DFT results

Task: estimate the PBEsol on rescaled r2SCAN geometries result for interstitial oxygen (Oᵢ) in cubic cobalt silicide CoSi₂ (space group Fm3̄m, cubic) (1 bar O₂ atmosphere, in the absence of compound formation) (remark: not checked against measurements; beyond the dilute limit, so only a formal value).
Answer: log10 of the oxygen solubility (atoms per host atom) at 100 °C 9.8, log10 of the oxygen solubility (atoms per host atom) at 400 °C 3.9 and log10 of the oxygen solubility (atoms per host atom) at 800 °C 1.3

Q: What does DFT (r2SCAN) give for interstitial O in ZrC (space group Fm-3m) (O takes a site of C and pushes that atom out, under 1 bar of O2, if no compound forms) (remark: not checked against measurements; beyond the dilute limit, so only a formal value)?
A: The log10 of the oxygen solubility (atoms per host atom) at 100 °C is 14.7, the log10 of the oxygen solubility (atoms per host atom) at 400 °C is 6.7 and the log10 of the oxygen solubility (atoms per host atom) at 800 °C is 3.0.